DFT results

A-lanthanum sesquioxide, nitrogen-silicon pair (N_{O}–Si_{La}), charge 0, 4-fold O site, C1 site symmetry slightly distorted from Cs; r2SCAN; mean separation of the defect's silicon atom from 3 neighbouring oxygen atoms 1.686 Å; N–Si bond length at the defect 1.708 Å; net integrated spin magnetization 0 Bohr magnetons